MACE-MPA-0 (machine-learned potential) gives Sr₂CdOsO₆ in No. 225 a min. optical phonon freq. at Γ (imag. as negative) of -188.8 1/cm.